Y$_{4}$GaSn$_{3}$ (Pmm2) | r²SCAN | ε$_{2}$^inter(3 eV): 13 | ε$_{2}$^inter(5 eV): 10
MgZrCoRh (F-43m) | r²SCAN | ε$_{2}$^inter(0.5 eV): 45 | ε$_{2}$^inter(0.75 eV): 29 | ε$_{2}$^inter(1 eV): 20 | ε$_{2}$^inter(1.25 eV): 21 | ε$_{2}$^inter(1.5 eV): 23 | ε$_{2}$^inter(2 eV): 22
Pt$_{4}$Ag (I4/mmm) | r²SCAN | ε$_{2}$^inter(0.5 eV): 136 | ε$_{2}$^inter(0.75 eV): 79 | ε$_{2}$^inter(1 eV): 57 | ε$_{2}$^inter(1.25 eV): 40 | ε$_{2}$^inter(1.5 eV): 33 | ε$_{2}$^inter(2 eV): 21
Ca2Rh3ZnAs4 (P-4m2) | r²SCAN | ε$_{2}$^inter(0.5 eV): 65 | ε$_{2}$^inter(0.75 eV): 36 | ε$_{2}$^inter(1 eV): 25 | ε$_{2}$^inter(1.25 eV): 22 | ε$_{2}$^inter(1.5 eV): 17 | ε$_{2}$^inter(2 eV): 8.5
La2YPd4Ge3 (P-4m2) | r²SCAN | ε$_{2}$^inter(0.5 eV): 46 | ε$_{2}$^inter(0.75 eV): 29 | ε$_{2}$^inter(1 eV): 25 | ε$_{2}$^inter(1.25 eV): 22 | ε$_{2}$^inter(1.5 eV): 19 | ε$_{2}$^inter(2 eV): 12
AgSeS (R3m) | r²SCAN | ε$_{2}$^inter(3 eV): 2.9 | ε$_{2}$^inter(5 eV): 4.1
Zr$_{2}$Ti$_{3}$Ir (R-3m) | r²SCAN | ε$_{2}$^inter(0.5 eV): 81 | ε$_{2}$^inter(0.75 eV): 60 | ε$_{2}$^inter(1 eV): 35 | ε$_{2}$^inter(1.25 eV): 30 | ε$_{2}$^inter(1.5 eV): 28 | ε$_{2}$^inter(2 eV): 28
Sc$_{3}$PdGaAl$_{2}$Ge$_{2}$ (Amm2) | r²SCAN | ε$_{2}$^inter(0.5 eV): 43 | ε$_{2}$^inter(0.75 eV): 15 | ε$_{2}$^inter(1 eV): 24 | ε$_{2}$^inter(1.25 eV): 24 | ε$_{2}$^inter(1.5 eV): 23 | ε$_{2}$^inter(2 eV): 22
V$_{8}$C$_{2}$N (C2/m) | r²SCAN | ε$_{2}$^inter(0.5 eV): 72 | ε$_{2}$^inter(0.75 eV): 58 | ε$_{2}$^inter(1 eV): 45 | ε$_{2}$^inter(1.25 eV): 36 | ε$_{2}$^inter(1.5 eV): 29 | ε$_{2}$^inter(2 eV): 27
SrAu$_{4}$Sn (F-43m) | r²SCAN | ε$_{2}$^inter(0.5 eV): 78 | ε$_{2}$^inter(0.75 eV): 94 | ε$_{2}$^inter(1 eV): 56 | ε$_{2}$^inter(1.25 eV): 27 | ε$_{2}$^inter(1.5 eV): 19 | ε$_{2}$^inter(2 eV): 29
PdPt$_{3}$Al$_{4}$ (R3) | r²SCAN | ε$_{2}$^inter(3 eV): 15 | ε$_{2}$^inter(5 eV): 6.9
TaFeRu$_{2}$ (Fm-3m) | r²SCAN | ε$_{2}$^inter(0.5 eV): 30 | ε$_{2}$^inter(0.75 eV): 34 | ε$_{2}$^inter(1 eV): 28 | ε$_{2}$^inter(1.25 eV): 28 | ε$_{2}$^inter(1.5 eV): 42 | ε$_{2}$^inter(2 eV): 25
SrPd$_{4}$SnAs$_{2}$ (P4/mmm) | r²SCAN | ε$_{2}$^inter(3 eV): 8.3 | ε$_{2}$^inter(5 eV): 5.8
SrCa$_{2}$PdPt$_{8}$ (R-3m) | r²SCAN | ε$_{2}$^inter(0.5 eV): 76 | ε$_{2}$^inter(0.75 eV): 47 | ε$_{2}$^inter(1 eV): 44 | ε$_{2}$^inter(1.25 eV): 36 | ε$_{2}$^inter(1.5 eV): 36 | ε$_{2}$^inter(2 eV): 22
MoNi2Rh (Pnma) | r²SCAN | ε$_{2}$^inter(0.5 eV): 70 | ε$_{2}$^inter(0.75 eV): 75 | ε$_{2}$^inter(1 eV): 58 | ε$_{2}$^inter(1.25 eV): 45 | ε$_{2}$^inter(1.5 eV): 43 | ε$_{2}$^inter(2 eV): 50
BaPdAl (P4/nmm) | r²SCAN+rVV10 | ε$_{2}$^inter(0.5 eV): 55 | ε$_{2}$^inter(0.75 eV): 38 | ε$_{2}$^inter(1 eV): 22 | ε$_{2}$^inter(1.25 eV): 22 | ε$_{2}$^inter(1.5 eV): 20 | ε$_{2}$^inter(2 eV): 12
LaY3S4 (Cmmm) | r²SCAN | ε$_{2}$^inter(3 eV): 1.3 | ε$_{2}$^inter(5 eV): 3.4
La$_{2}$MgGa (Cmcm) | r²SCAN | ε$_{2}$^inter(3 eV): 9.6 | ε$_{2}$^inter(5 eV): 7.3
CaMgRhIn$_{3}$ (Pmma) | r²SCAN | ε$_{2}$^inter(0.5 eV): 47 | ε$_{2}$^inter(0.75 eV): 20 | ε$_{2}$^inter(1 eV): 23 | ε$_{2}$^inter(1.25 eV): 22 | ε$_{2}$^inter(1.5 eV): 31 | ε$_{2}$^inter(2 eV): 29
Y$_{2}$PTe (R3m) | r²SCAN+rVV10 | ε$_{2}$^inter(0.5 eV): 0.00 | ε$_{2}$^inter(0.75 eV): 0.00 | ε$_{2}$^inter(1 eV): 0.15 | ε$_{2}$^inter(1.25 eV): 2.7 | ε$_{2}$^inter(1.5 eV): 5.8 | ε$_{2}$^inter(2 eV): 11
SrAcPd2 (Amm2) | r²SCAN | ε$_{2}$^inter(3 eV): 10 | ε$_{2}$^inter(5 eV): 5.1
Zr$_{2}$C (P4$_{2}$/mnm) | r²SCAN | ε$_{2}$^inter(3 eV): 9.6 | ε$_{2}$^inter(5 eV): 9.5
LaNiGa$_{2}$ (R-3m) | r²SCAN | ε$_{2}$^inter(0.5 eV): 78 | ε$_{2}$^inter(0.75 eV): 45 | ε$_{2}$^inter(1 eV): 28 | ε$_{2}$^inter(1.25 eV): 18 | ε$_{2}$^inter(1.5 eV): 12 | ε$_{2}$^inter(2 eV): 12
KTl$_{3}$(CO$_{3}$)$_{4}$ (R32) | r²SCAN | ε$_{2}$^inter(0.5 eV): 3.1 | ε$_{2}$^inter(0.75 eV): 3.6 | ε$_{2}$^inter(1 eV): 4.4 | ε$_{2}$^inter(1.25 eV): 0.77 | ε$_{2}$^inter(1.5 eV): 0.07 | ε$_{2}$^inter(2 eV): 1.6
cementite-type Ni$_{3}$C | r²SCAN | ε$_{2}$^inter(0.5 eV): 92 | ε$_{2}$^inter(0.75 eV): 68 | ε$_{2}$^inter(1 eV): 47 | ε$_{2}$^inter(1.25 eV): 36 | ε$_{2}$^inter(1.5 eV): 31 | ε$_{2}$^inter(2 eV): 17
Sc$_{6}$Rh$_{5}$Ga (Immm) | r²SCAN | ε$_{2}$^inter(0.5 eV): 148 | ε$_{2}$^inter(0.75 eV): 64 | ε$_{2}$^inter(1 eV): 32 | ε$_{2}$^inter(1.25 eV): 19 | ε$_{2}$^inter(1.5 eV): 14 | ε$_{2}$^inter(2 eV): 7.5
Pd$_{5}$InAl$_{4}$ (P4/mmm) | r²SCAN | ε$_{2}$^inter(0.5 eV): 13 | ε$_{2}$^inter(0.75 eV): 20 | ε$_{2}$^inter(1 eV): 5.6 | ε$_{2}$^inter(1.25 eV): 2.8 | ε$_{2}$^inter(1.5 eV): 1.9 | ε$_{2}$^inter(2 eV): 1.7
TaB$_{3}$ (C2/m) | r²SCAN | ε$_{2}$^inter(3 eV): 13 | ε$_{2}$^inter(5 eV): 10
LiLaSn$_{2}$ (Cmcm) | r²SCAN | ε$_{2}$^inter(0.5 eV): 48 | ε$_{2}$^inter(0.75 eV): 31 | ε$_{2}$^inter(1 eV): 31 | ε$_{2}$^inter(1.25 eV): 24 | ε$_{2}$^inter(1.5 eV): 20 | ε$_{2}$^inter(2 eV): 16
Ag3TeS (R-3) | r²SCAN | ε$_{2}$^inter(0.5 eV): 46 | ε$_{2}$^inter(0.75 eV): 23 | ε$_{2}$^inter(1 eV): 15 | ε$_{2}$^inter(1.25 eV): 7.9 | ε$_{2}$^inter(1.5 eV): 3.3 | ε$_{2}$^inter(2 eV): 4.6
Hg$_{2}$SiF$_{5}$ (Cm) | r²SCAN+rVV10 | ε$_{2}$^inter(0.5 eV): 0.00 | ε$_{2}$^inter(0.75 eV): 0.00 | ε$_{2}$^inter(1 eV): 0.00 | ε$_{2}$^inter(1.25 eV): 0.00 | ε$_{2}$^inter(1.5 eV): 0.00 | ε$_{2}$^inter(2 eV): 0.00
ScNbSb (I4/mmm) | r²SCAN | ε$_{2}$^inter(0.5 eV): 65 | ε$_{2}$^inter(0.75 eV): 42 | ε$_{2}$^inter(1 eV): 22 | ε$_{2}$^inter(1.25 eV): 23 | ε$_{2}$^inter(1.5 eV): 23 | ε$_{2}$^inter(2 eV): 20